Calculations on HfTi3Ge2 (No. 42) with DFT (PBEsol) yield a volume per atom of 16.6 Å^3/atom.